crystal; space group; theory; result
Sc3RhInGa2Ge2; #38; r2SCAN meta-GGA; "reflectivity at 450 nm 54 %; reflectivity at 550 nm 48 %; reflectivity at 633 nm 49 %; reflectivity at 650 nm 49 %"
W3Al4Ge2; C2; r2SCAN meta-GGA; "Vzz(Ge) -5.98 ×10²¹ V/m²; EFG asymmetry (Ge) 0.20; absolute value of the nuclear quadrupole coupling constant of germanium 28.3 MHz; maximum germanium nuclear quadrupole resonance (NQR) frequency 4.71 MHz"